DFT results

Compound, Space group, Theory, Remark, ΔH_f [eV/atom], experimental value
ordered In0.8Ga0.2P0.8Sb0.2, R3m, r2SCAN, -, -0.3, -
Na2AsF5, I4mm, PBEsol, -, -2.3, -
ZrZnGa2 intermetallic, P4/mmm, LDA, doubtful: it includes the strain energy of another functional's geometry, -0.5, -
SrPt2ZnIn intermetallic, I-4m2, optPBE-vdW, -, -0.7, -
Pd2CuAl3 intermetallic, P-3m1, MACE-MPA-0 (machine-learned potential), -, -0.7, -
NaAgIn2S4, I-4, HSE06, -, -0.8, -
Cs2CaSe2, Ibam, r2SCAN, -, -1.7, -
InFeF6 (indium iron fluoride), P-1, r2SCAN, -, -2.7, -
ordered LaCuGe0.5Sn0.5, P-6m2, r2SCAN, -, -0.7, -
BaRuPb2O6 (barium ruthenium lead oxide), R-3, SevenNet-l3i5 (machine-learned potential), -, -1.3, -
Ti2AgCu, P4mm, PET-MAD-S 1.6 (machine-learned potential), -, -0.1, -
TaNb3Mo3Pt intermetallic, Pmmm, r2SCAN, -, -0.3, -
A15 Mo3Ge, -, LDA, -, -0.2, formation enthalpy = -21 kJ/mol
BaCu4P2 (barium copper phosphide), R-3m, MACE-MPA-0 (machine-learned potential), -, -0.4, -
Fe2Co3Ge (iron cobalt germanide), P-3m1, MS-PBEl, doubtful: it includes the strain energy of another functional's geometry, -0.3, -
InGa2P3 (indium gallium phosphide), C2/m, PET-OMAD-S (machine-learned potential), -, -0.2, -
Ca4SnAs7, Cm, PBEsol, -, -0.7, -
SrIn2O4 (strontium indium oxide), Fd-3m, PBEsol, -, -2.0, -
LaPd2Ga intermetallic, R-3m, optB86b-vdW, -, -0.8, -
RbMgAs (rubidium magnesium arsenide), P4/nmm, PBEsol, -, -0.7, -
Tl2NiBr5 (thallium nickel bromide), I4mm, PBEsol, -, -0.7, -
IrCu7 intermetallic, P4/mmm, HSE06, -, 0.1, -
Zn7Sb (zinc antimonide), P-6m2, MACE-MPA-0 (machine-learned potential), -, 0.1, -
Sn7STe6, R-3m, r2SCAN, -, -0.3, -
In3AuSb4 (indium gold antimonide), I-42m, HSE06, -, -0.1, -
LaCuGa2Al4, P4/mmm, r2SCAN+SOC, -, -0.5, -
BaMg2Au intermetallic, Cmcm, vdW-DF3-opt2, -, -0.5, -
NiPd5, P-62m, r2SCAN, doubtful: two programs disagree under PBEsol, 0.0, -
Cd2Hg4Se5S, Cm, r2SCAN+D4, -, -0.4, -
SnSi5 (tin silicide), P3m1, revTPSS, -, 0.1, -
BaMgAg2Zn intermetallic, Imm2, PBEsol, -, -0.2, -
ordered Mg0.8Cd0.2Se, R3m, r2SCAN, -, -1.3, -